PET-OMAD-S (machine-learned potential) predicts that AlGa2AsNP (C222_1) has a shear modulus (Hill average) of 58.47 GPa, a Young's modulus (Hill average) of 146.3 GPa, a highest zone-centre vibration of the computed cell of 587.7 cm⁻¹, an energy of mixing from Ga2AlAs2P and Ga2AlN2P in the I-4m2 structure of 42.17 meV/atom, a Poisson's ratio (Hill average) of 0.251 and a Vickers hardness (empirical estimate) of 8.829 GPa. MACE-MPA-0 (machine-learned potential) gives AgCuCs6O2 (P-6m2) a shear modulus (Hill average) of 2.75 GPa, a Young's modulus (Hill average) of 7.31 GPa, a highest zone-centre vibration of the computed cell of 264.2 cm⁻¹, an energy of mixing from Cs3AgO and Cs3CuO in the P63/mmc structure of 1.742 meV/atom and a Poisson's ratio (Hill average) of 0.331. PET-OMat-S (machine-learned potential) gives ordered Ta0.5Nb0.5C (P4/mmm) a shear modulus (Hill average) of 166.9 GPa, a Young's modulus (Hill average) of 422.6 GPa, an elastic constant C11 of 511.6 GPa, an elastic constant C12 of 248.2 GPa, an elastic constant C13 of 141.2 GPa and an elastic constant C33 of 619.3 GPa. MACE-MPA-0 (machine-learned potential) predicts that AlGa3Sc2N6 (Cm) has a shear modulus (Hill average) of 51.71 GPa, a Young's modulus (Hill average) of 137.9 GPa and a highest zone-centre vibration of the computed cell of 684.4 cm⁻¹. MACE-MPA-0 (machine-learned potential) predicts that Al2PSb (Cm) has a shear modulus (Hill average) of 33.11 GPa and a Young's modulus (Hill average) of 85.87 GPa. MACE-MPA-0 (machine-learned potential) predicts that Sn3HfSi2Ge2O16 (Pmm2) has a shear modulus (Hill average) of 113.2 GPa, a Young's modulus (Hill average) of 287.6 GPa, a highest zone-centre vibration of the computed cell of 799.6 cm⁻¹, an energy of mixing from Sn2SiGeO8 and Hf2SiGeO8 in the Immm structure of 1.888 meV/atom, a Poisson's ratio (Hill average) of 0.270 and a longitudinal speed of sound in a polycrystal of 7.472 km/s. PBE predicts that L10 PdAu (P4/mmm) has a shear modulus (Hill average) of 41.62 GPa, a Young's modulus (Hill average) of 114.6 GPa, an energy of mixing from Pd and Au in the Fm-3m structure of -79.34 meV/atom, a Poisson's ratio (Hill average) of 0.377, a longitudinal speed of sound in a polycrystal of 3.722 km/s and a transverse speed of sound in a polycrystal of 1.655 km/s. MACE-MPA-0+D3(BJ) (machine-learned potential) gives ordered SnSe0.75S1.25 (Cm) a shear modulus (Hill average) of 22.80 GPa, a Young's modulus (Hill average) of 56.27 GPa and a Poisson's ratio (Hill average) of 0.234. SevenNet-0 (machine-learned potential) gives Li4Ag3NaS4 (P-43m) a shear modulus (Hill average) of 13.23 GPa, a Young's modulus (Hill average) of 36.16 GPa, a highest zone-centre vibration of the computed cell of 282.7 cm⁻¹, an energy of mixing from NaLiS and AgLiS in the F-43m structure of -8.424 meV/atom, a Poisson's ratio (Hill average) of 0.367 and a longitudinal speed of sound in a polycrystal of 4.123 km/s. MACE-MPA-0 (machine-learned potential) predicts that TiRuO4 (P-421m) has a shear modulus (Hill average) of 66.85 GPa, a Young's modulus (Hill average) of 181.3 GPa, an elastic constant C11 of 251.4 GPa, an elastic constant C12 of 205.0 GPa, an elastic constant C13 of 169.3 GPa and an elastic constant C33 of 299.4 GPa. GFN1-xTB (tight binding) gives ordered Sn0.125Ge0.25Si0.625 (Pm) a shear modulus (Hill average) of 36.00 GPa, a Young's modulus (Hill average) of 93.55 GPa and an energy of mixing from Sn3Si5 and Ge3Si5 in the Pm structure of -58.52 meV/atom. PBE gives AlInO3 (R-3c) a shear modulus (Hill average) of 54.27 GPa, a Young's modulus (Hill average) of 143.9 GPa, an elastic constant C11 of 274.1 GPa, an elastic constant C12 of 140.1 GPa, an elastic constant C13 of 84.16 GPa and an elastic constant C33 of 153.5 GPa. MACE-MPA-0 (machine-learned potential) predicts that TaWMo2Si8 (Pmmm) has a shear modulus (Hill average) of 174.9 GPa, a Young's modulus (Hill average) of 425.1 GPa and a Poisson's ratio (Hill average) of 0.215. PET-OMAD-S (machine-learned potential) predicts that Ge2HfSi3N8 (Pm) has a shear modulus (Hill average) of 67.19 GPa, a Young's modulus (Hill average) of 177.2 GPa, a highest zone-centre vibration of the computed cell of 1047 cm⁻¹, an energy of mixing from GeSi2N4 and GeHf2N4 in the Pm structure of 69.94 meV/atom, a Poisson's ratio (Hill average) of 0.319 and a longitudinal speed of sound in a polycrystal of 6.995 km/s. PBE+D3(BJ) predicts that BiSbSeTe2 (R3m) has a shear modulus (Hill average) of 24.64 GPa, a Young's modulus (Hill average) of 61.09 GPa, an elastic constant C11 of 83.00 GPa, an elastic constant C12 of 20.08 GPa and an elastic constant C13 of 26.51 GPa. PET-OMat-S (machine-learned potential) predicts that NiRu3Si8 (Pm-3m) has a shear modulus (Hill average) of 50.83 GPa, a Young's modulus (Hill average) of 137.9 GPa, a highest zone-centre vibration of the computed cell of 364.4 cm⁻¹ and an energy of mixing from NiSi2 and RuSi2 in the Fm-3m structure of -19.09 meV/atom. PET-MAD-S 1.6 (machine-learned potential) gives Cr2ThB6 (Immm) a shear modulus (Hill average) of 165.6 GPa, a Young's modulus (Hill average) of 393.1 GPa and a Poisson's ratio (Hill average) of 0.187. MACE-MPA-0 (machine-learned potential) predicts that ordered Zn0.25Cd0.25Hg0.5S (P-42m) has a shear modulus (Hill average) of 17.97 GPa, a Young's modulus (Hill average) of 48.45 GPa, a highest zone-centre vibration of the computed cell of 271.7 cm⁻¹, an energy of mixing from CdHg3S4 and Zn3CdS4 in the P-43m structure of 6.076 meV/atom, a Poisson's ratio (Hill average) of 0.348 and a longitudinal speed of sound in a polycrystal of 3.622 km/s. PET-OMat-S (machine-learned potential) predicts that ordered Ge1.5Si1.5N4 (Cc) has a shear modulus (Hill average) of 107.7 GPa and a Young's modulus (Hill average) of 271.3 GPa. PET-MAD-S 1.6 (machine-learned potential) predicts that ordered Na0.25Li0.75GaS2 (P-4) has a shear modulus (Hill average) of 19.14 GPa, a Young's modulus (Hill average) of 50.26 GPa, a highest zone-centre vibration of the computed cell of 376.6 cm⁻¹, a Poisson's ratio (Hill average) of 0.313, a longitudinal speed of sound in a polycrystal of 4.948 km/s and a transverse speed of sound in a polycrystal of 2.582 km/s. PBEsol gives Sn3CaTe4 (Pm-3m) (remark: doubtful) a shear modulus (Hill average) of 25.68 GPa, a Young's modulus (Hill average) of 65.09 GPa, an energy of mixing from SnTe and CaTe in the Fm-3m structure of 13.62 meV/atom, a Poisson's ratio (Hill average) of 0.267, a longitudinal speed of sound in a polycrystal of 3.664 km/s and a transverse speed of sound in a polycrystal of 2.065 km/s. Stillinger-Weber (force field) predicts that ordered ZnS0.8Te0.2 (I-4m2) has a shear modulus (Hill average) of 26.65 GPa, a Young's modulus (Hill average) of 72.63 GPa, an elastic constant C11 of 159.6 GPa, an elastic constant C12 of 62.00 GPa, an elastic constant C13 of 67.61 GPa and an elastic constant C33 of 99.35 GPa. MACE-MPA-0 (machine-learned potential) gives ordered LiTa0.5Nb0.5O3 (R3) a shear modulus (Hill average) of 68.49 GPa, a Young's modulus (Hill average) of 169.2 GPa, an energy of mixing from LiTaO3 and LiNbO3 in the R3c structure of -5.427 meV/atom, a Poisson's ratio (Hill average) of 0.235, a longitudinal speed of sound in a polycrystal of 5.836 km/s and a transverse speed of sound in a polycrystal of 3.435 km/s. MACE-MPA-0 (machine-learned potential) gives CoFe3B2 (Fmm2) a shear modulus (Hill average) of 152.1 GPa and a Young's modulus (Hill average) of 374.9 GPa. PBE predicts that BiY2Sb (P4/mmm) has a shear modulus (Hill average) of 33.80 GPa, a Young's modulus (Hill average) of 84.72 GPa, an energy of mixing from YBi and YSb in the Fm-3m structure of 4.909 meV/atom, a Poisson's ratio (Hill average) of 0.253, a longitudinal speed of sound in a polycrystal of 3.861 km/s and a transverse speed of sound in a polycrystal of 2.220 km/s. PBEsol gives ordered Cd0.5Hg0.5S0.5Te0.5 (Cm) (remark: doubtful) a shear modulus (Hill average) of 12.71 GPa, a Young's modulus (Hill average) of 35.00 GPa, a Poisson's ratio (Hill average) of 0.377, a longitudinal speed of sound in a polycrystal of 3.116 km/s, a transverse speed of sound in a polycrystal of 1.383 km/s and an elastic Debye temperature of 150.3 K. PET-OMAD-S (machine-learned potential) predicts that ordered ZnSe0.375S0.125Te0.5 (I-4m2) has a shear modulus (Hill average) of 25.83 GPa, a Young's modulus (Hill average) of 67.18 GPa, a highest zone-centre vibration of the computed cell of 262.2 cm⁻¹, an energy of mixing from Zn2SeTe and Zn2STe in the P-4m2 structure of 1.455 meV/atom, a Poisson's ratio (Hill average) of 0.300 and a longitudinal speed of sound in a polycrystal of 4.066 km/s. MACE-MPA-0 (machine-learned potential) predicts that Al4MgZnO8 (F-43m) has a shear modulus (Hill average) of 98.86 GPa, a Young's modulus (Hill average) of 253.1 GPa, a highest zone-centre vibration of the computed cell of 726.6 cm⁻¹, an energy of mixing from Al2ZnO4 and Al2MgO4 in the Fd-3m structure of -3.492 meV/atom, a Poisson's ratio (Hill average) of 0.280 and a longitudinal speed of sound in a polycrystal of 9.033 km/s. PET-MAD-S 1.6 (machine-learned potential) predicts that ordered Cs0.5Rb0.5SrCl3 (Amm2) has a shear modulus (Hill average) of 8.79 GPa, a Young's modulus (Hill average) of 22.92 GPa, a highest zone-centre vibration of the computed cell of 230.7 cm⁻¹, a Poisson's ratio (Hill average) of 0.304, a longitudinal speed of sound in a polycrystal of 3.219 km/s and a transverse speed of sound in a polycrystal of 1.708 km/s. PET-OMat-S (machine-learned potential) gives GaLiGe (F-43m) a shear modulus (Hill average) of 30.86 GPa, a Young's modulus (Hill average) of 76.15 GPa, an elastic constant C11 of 78.08 GPa, an elastic constant C12 of 32.44 GPa, an elastic constant C44 of 37.78 GPa and a Poisson's ratio (Hill average) of 0.234. PBEsol gives SnSi3Ge4 (P-43m) a shear modulus (Hill average) of 47.92 GPa, a Young's modulus (Hill average) of 117.6 GPa and an energy of mixing from SiGe and SnGe in the F-43m structure of 36.60 meV/atom. SevenNet-l3i5+D3(BJ) (machine-learned potential) predicts that In4TeSeS2 (Cm) has a shear modulus (Hill average) of 11.12 GPa and a Young's modulus (Hill average) of 29.36 GPa.